First-principles data

According to rev-vdW-DF2, Ti2In2N (space group R-3m) has a formation energy of -0.9 eV/atom. According to DFT (r2SCAN), Y6AgAu3In2 (space group I4mm) has a formation energy of -0.7 eV/atom. According to hybrid DFT (HSE06), TaTiRu3Co3 (space group P4mm) has a formation energy of 0.0 eV/atom. According to DFT (LDA), Ta2Ti3CN4 (space group P-6m2) (remark: doubtful: it includes the strain energy of another functional's geometry) has a formation energy of -1.4 eV/atom. According to DFT (r2SCAN), ZnCd3S2Se2 (space group Cm) has a formation energy of -0.8 eV/atom. According to DFT (PBEsol), Sr3SnSe4 (space group Pm-3m) has a formation energy of -1.7 eV/atom. At the mBEEF level, KRbI2O6 (space group Pm) shows a formation energy of -1.2 eV/atom. According to AM05, HfWSi2C4 (space group P3m1) has a formation energy of 0.1 eV/atom. According to AM05, Ta4AlW5 (space group P4/mmm) (remark: doubtful: it includes the strain energy of another functional's geometry) has a formation energy of 0.0 eV/atom. According to PET-OMat-S (machine-learned potential), ZrAu4 (space group I4/m) has a formation energy of -0.4 eV/atom. According to MS1, KCd2InTe4 (space group I-42m) has a formation energy of -0.5 eV/atom. At the hybrid DFT (HSE06) level, CaSn5Te6 (space group C2/m) (remark: doubtful: it includes the strain energy of another functional's geometry) shows a formation energy of -0.5 eV/atom.